formula & space group & functional & remark & result \\
\hline
orthorhombic ZnAlSbTe & Pmn2$_{1}$, No. 31 & hybrid DFT (HSE06) & - & calculated band gap E$_{g}$ 2.18 eV \\
HfAsPS2 & P3m1 & r2SCAN+rVV10 & - & volume 22.7 Å³ per atom \\
orthorhombic U-Sc-Ti-Pt compound USc$_{2}$Ti$_{2}$Pt$_{5}$ & Cmcm, No. 63 & DFT (r2SCAN) & - & heat of formation -1.08 eV per atom \\
orthorhombic potassium barium indium sulfide KBa$_{2}$InS$_{4}$ & Ama2, No. 40 & hybrid DFT (HSE06) & - & calculated band gap E$_{g}$ 3.58 eV \\
monoclinic potassium manganese fluoride K$_{4}$Mn$_{3}$F$_{12}$ & P2/m, No. 10 & r2SCAN+U & the magnetic order is undecided & net magnetization 0.00 μ_B/atom \\
hexagonal zirconium copper antimonide Zr$_{5}$CuSb$_{3}$ & P6$_{3}$/mcm, No. 193 & r2SCAN+rVV10 & - & volume 20.6 Å³ per atom \\
trigonal lithium bismuth selenide LiBiSe$_{2}$ & P-3m1, No. 164 & hybrid DFT (HSE06) & - & calculated band gap E$_{g}$ 1.56 eV \\
monoclinic CsSbBr$_{6}$ & C2/c, No. 15 & r2SCAN+rVV10 & - & theoretical density 4.55 g/cc; energy above the lowest-energy combination of other phases -27 meV/atom; cohesive energy of the solid 2.50 eV per atom \\
GdAuGe & P63mc & DFT (r2SCAN) & - & heat of formation -0.88 eV per atom \\
cubic barium iron hafnium oxide Ba$_{4}$Fe$_{3}$HfO$_{12}$ & Im-3, No. 204 & DFT (r2SCAN) & - & theoretical density 6.96 g/cc; cohesive energy of the solid 5.69 eV per atom \\
hexagonal calcium copper zinc arsenide Ca$_{2}$CuZn$_{2}$As$_{3}$ & P6$_{3}$/mmc, No. 194 & r2SCAN with spin-orbit coupling & - & r2SCAN+SOC band gap 0.26 eV \\
monoclinic LaMnSiN$_{3}$ & C2/m, No. 12 & DFT (r2SCAN) & - & theoretical density 5.05 g/cc; energy above the lowest-energy combination of other phases 224 meV/atom; cohesive energy of the solid 5.43 eV per atom \\
Ca2BeF6 & C2 & hybrid DFT (HSE06) & - & heat of formation -3.82 eV per atom \\
hexagonal Fe$_{3}$Ge$_{2}$As & P6/mmm, No. 191 & DFT (r2SCAN) & - & heat of formation -0.01 eV per atom \\
ScFeH7 & R3m & DFT (PBE) & - & heat of formation -0.21 eV per atom \\
cubic barium nickel thorium oxide Ba$_{2}$NiThO$_{6}$ & Fm-3m, No. 225 & r2SCAN+U & - & calculated min. direct gap 1.68 eV \\
CuCoF6 & C2/m & r2SCAN+U & - & heat of formation -1.84 eV per atom \\
zinc-blende AlAs & F-43m & HSEsol & - & net magnetization 0.00 μ_B/atom \\
tetragonal neodymium scandium antimonide NdScSb & I4/mmm, No. 139 & DFT (PBE) & - & heat of formation -0.87 eV per atom \\
rhombohedral nickel iron titanium oxide NiFe$_{2}$TiO$_{6}$ & R-3, No. 148 & r2SCAN+rVV10 & - & maximum atomic magnetic moment μ$_{max}$ 3.70 μ_B; μ_0M_s 0.00 T; FM stabilisation energy against the most favourable competing order -263 meV per magnetic atom \\
cubic thorium tin nitride Th$_{3}$SnN & Pm-3m, No. 221 & DFT (r2SCAN) & - & net magnetization 0.00 μ_B/atom \\
NH4TiOF3 & Pma2 & r2SCAN+rVV10 & - & heat of formation -2.02 eV per atom \\
RbLa3O4F2 & P-3m1 & hybrid DFT (HSE06) & - & heat of formation -3.46 eV per atom \\
hexagonal Nd$_{2}$(O$_{2}$)$_{3}$ & P6/m, No. 175 & hybrid DFT (HSE06) & 4f levels left out & calculated band gap E$_{g}$ 4.51 eV \\